Simulation summary

Q: What does r²SCAN with a full core hole give for an O atom (neighbours Zn at 1.88 Å (which has 4 O), Zn at 1.92 Å (4 O), Zn at 1.98 Å (4 O), Zn at 2.14 Å (5 O); 3.51 Å from the defect) at an O vacancy (charge 0; the missing O was bonded to 1 In, 1 Ga and 2 Zn; nearest metals Zn at 1.7 Å, Zn at 1.7 Å, Ga at 1.7 Å, In at 2.4 Å and In at 3.4 Å) in a-InGaZnO<sub>4</sub> cooled at a rate of 270 × 10¹² K/s (1 eV smearing, energy calibration from the experimental ZnO peak position) (remark: such values missed their lab check; a learned potential made the glass; includes a lasting rearrangement of the glass)?
A: The O K-edge absorption threshold (taken at a cross-section of 0.25 Mb) is 531.98 eV, the absorption-weighted mean photon energy ⟨E⟩ at the O K edge from 528 to 548 eV is 538.67 eV, the O K-edge XAS peak position (1st of 3 peaks) is 534.4 eV, the energy position of oxygen K-edge XANES peak 2 of 3 is 537.7 eV and the position of the 3rd of 3 oxygen K-edge X-ray absorption peaks is 543.6 eV.